Calculated properties

r2SCAN+rVV10 with HSE06 band edges gives GeS monolayer on a ZrC (100) electrode (remark: the sheet didn't stay whole; this method failed a lab check: a barrier's change between two contacts, against spectra) an n-type barrier height of 1.325 eV and a p-type barrier height of 1.075 eV.